## PdAsS (space group Pmn21)
r2SCAN results
nearest neighbours (As–S): 2.27 Å
nearest neighbours (Pd–S): 2.47 Å

## Cl6MnNa2Pb (space group R3)
r²SCAN+U+rVV10 results
electrons per atom (filled shells, Pb 6s): 2.0
band centre from the valence band top (filled shells, Pb 6s): -6.13 eV
electrons per atom (filled shells, Pb 6p): 1.2
electrons per atom (filled shells, Mn 3d): 5.2
band centre from the valence band top (filled shells, Mn 3d): -2.78 eV
electrons per atom (filled shells, Cl 3p): 5.6

## Ag3Pt5 (space group C2/m)
r2SCAN results
width of hyperbolic range: 0.00 eV
mean interband ε2 from 800 to 2500 nm: 57

## AgCaCl5Co (space group C2/c)
r²SCAN+U+rVV10 results
field gradient Vzz (Ag): 8.64 ×10²¹ V/m²
field gradient's asymmetry (Ag): 0.79
field gradient Vzz (Ca): 1.97 ×10²¹ V/m²
field gradient's asymmetry (Ca): 0.73
quadrupole coupling size (Ca): 1.95 MHz
highest NQR line (Ca): 0.393 MHz

## O3SrTa (space group P4/mbm)
r2SCAN results
elastic constant (C11): 267 GPa
elastic constant (C12): 140 GPa
elastic constant (C13): 123 GPa
elastic constant (C33): 399 GPa
elastic constant (C44): 62.0 GPa
elastic constant (C66): 150 GPa

## NbZr5 (space group P-62m)
r2SCAN results
formation energy: 0.1 eV/atom

## PTaV2 (space group Cmcm)
r2SCAN results
electrons per atom (filled shells, Ta 5d): 4.2
band centre from the Fermi level (filled shells, Ta 5d): -2.69 eV
electrons per atom (filled shells, V 3d): 4.0
band centre from the Fermi level (filled shells, V 3d): -2.10 eV
electrons per atom (filled shells, P 3p): 3.7
band centre from the Fermi level (filled shells, P 3p): -5.48 eV

## Al2La8Sn (space group Immm)
r2SCAN results
absorption of a small sphere in water (400 to 700 nm): 17 μm²/μm³
absorption of a small sphere in water (700 to 1350 nm): 4.1 μm²/μm³

## Ir2Mg6Rh (space group P-3m1)
r2SCAN results
wavelength (dip in reflectance): 410 nm
reflectance (dip in reflectance): 43 %

## Cu3Si (space group Imm2)
r2SCAN results
bulk modulus: 162 GPa

## Br6KNp2 (space group C2/m)
r²SCAN+rVV10 results
electron effective mass: 19.00 m_e

## GeV7 (space group I4/mmm)
r2SCAN results
mean Bader charge (V): 0.19 e
mean Bader charge (Ge): -1.33 e